Computed values

Q: What does MACE-MPA-0 (machine-learned potential) give for trigonal Sn3S4Te2 in P3m1, No. 156 (remark: doubtful: it includes the strain energy of another functional's geometry)?
A: The energy of formation is -0.2 eV/atom.

Task: estimate the BEEF-vdW result for orthorhombic Li2Ba2AsBi in Amm2, No. 38 (remark: doubtful: it includes the strain energy of another functional's geometry).
Answer: energy of formation -0.9 eV/atom